formula  symmetry  theory  magnetization [T]
orthorhombic NiPtSr$_{6}$Y$_{2}$  No. 38  r²SCAN  0.00